Computed values

| Compound | Space group | Case | Functional | Remark | Result |
|---|---|---|---|---|---|
| GaCdSbS | R3m | under biaxial strain of +3% in the (11-20) plane | r2SCANh | - | calculated band-gap energy 0.52 eV |
| ScHgCsCl6 | P312 | - | HSE | - | average volume per atom 34.5 Å^3/atom |
| PbScBa6O2 | I4/mmm | - | r²SCAN | - | average volume per atom 33.7 Å^3/atom |
| BiSbSTe2 | Imm2 | - | HSE | - | calculated band-gap energy 0.00 eV |
| Rh5Cr | Cmmm | - | TM | doubtful: it includes the strain energy of another functional's geometry | ΔE_f -0.08 eV per atom |
| 1T-tungsten(IV) selenide | P-3m1 | - | r2SCAN-L | - | density of states within about 0.2 eV of the Fermi energy 0.434 states/eV per atom; Fermi-surface average of v_F 3.919 10⁵ m/s |
| rorisite (CaFCl) | P4/nmm | -2.4% biaxial strain in the (001) plane | TPSS | - | calculated minimum direct band gap 5.931 eV |
| Cu3Ni4Co | P2/m | under biaxial strain of +2% in the (001) plane | HISS | - | calculated band-gap energy 0.00 eV |
| Al2Ir2FeMnNb2 | P-4m2 | under biaxial strain of +1.5% in the (001) plane | GGA-PBEsol | - | density of states within about 0.2 eV of the Fermi energy 0.297 states/eV per atom; near-E_F spin polarization 64.57 %; largest local spin magnetic moment μ_spin 1.258 μB; total energy per atom referenced to zero strain 6.120 meV atom⁻¹; average in-plane stress (tensile positive) 4.781 GPa |
| Ga6AuCa | P4/mmm | at a pressure of 15 GPa | r²SCAN | - | average volume per atom 16.7 Å^3/atom |
| Li2Ge2Se3 | C2/m | - | sX-LDA | - | calculated band-gap energy 0.95 eV |
| GaPu | Cmmm | - | GGA-PBEsol | - | crystallographic density D_x 13.06 g/cm^3; ⟨d_NN⟩ 2.996 Å; unit-cell edge length a 4.228 Å; length of lattice vector b 4.245 Å; unit-cell edge length c 4.445 Å; mean distance between the gallium site and the 2 closest atoms 2.996 Å |